Crystal; Space group; Case; Functional; Result
Sn4SSe2Te; I-4m2; -; LDA; calculated bandgap energy 0.0 eV
Ir3RuO8; Immm; -3% biaxial strain in the (100) plane; vdW-DF; "electronic DOS in a window of about ±0.4 eV centered on the Fermi energy 0.484 states/eV per atom; ΔE vs. the undeformed cell 28.75 meV per atom; mean in-plane stress σ_∥ (positive = tensile) -14.43 GPa"
AgHf; P4/nmm; -; r²SCAN; "electronic DOS in a window of about ±0.2 eV centered on the Fermi energy 0.525 states/eV per atom; average band velocity magnitude at E_F 4.800 10⁵ m/s; Voigt–Reuss–Hill shear modulus 56.33 GPa; Young's modulus (Voigt–Reuss–Hill average) 147.5 GPa; C11 177.9 GPa; C12 105.7 GPa"
HgMgTe2; Pmn21; -; TPSSh; calculated bandgap energy 1.3 eV